Formula	Space group	Case	Method	Remark	Ionization potential [eV]
BaZnCl4	Pbcn	(001) surface, 6.8 Å film	r2SCAN	-	8.12
AlAsGa4Sb4	Cm	(010)-oriented surface, thickness t = 6.4 Å	r2SCAN	-	4.96
Cd2S5Zn3	Cm	(010)-oriented surface, thickness t = 5.8 Å	WC	-	6.00
Pb3SSe2	P21/m	(100)-oriented surface, thickness t = 14.8 Å	PBEsol	-	4.72
InPS2Se2	C2	(100)-oriented surface, thickness t = 5.9 Å	HSE12s	-	6.24
wurtzite-derived Mg2SbN3	Cmc21	(100) surface, 5.1 Å film	r2SCAN	-	4.80
In2Al3P5	C2	(100) surface, 13.3 Å film	PBEsol+D3(BJ)	-	4.62
F3Li2Rb	I4/mmm	(100)-oriented surface, thickness t = 7.7 Å	r2SCAN+D3(BJ)-ATM	-	7.21
O4OsRb2	I-42m	(101)-oriented surface, thickness t = 5.1 Å	MS1	-	3.38
Sr5SSe4	I4/mmm	(100) surface, 4.4 Å film	HSE06	-	5.12
AsGa2In3Sb4	Cm	(010)-oriented surface, thickness t = 6.7 Å	r2SCAN	-	4.88
antimony selenide (Sb2Se3)	-	atomically thin sheet	r2SCAN	-	5.14
As2Ga3P	Cc	(010)-oriented surface, thickness t = 5.9 Å	r2SCAN	-	5.32
ClSbSe	P3m1	atomically thin sheet, number of layers: 1	rVV10	doubtful	6.02
AgGaLaSc	F-43m	(110)-oriented surface, thickness t = 5.1 Å	r2SCAN+SOC	-	2.76
AsBiIn2	I-42d	(110)-oriented surface, thickness t = 9.2 Å	PBEsol+D3	-	4.52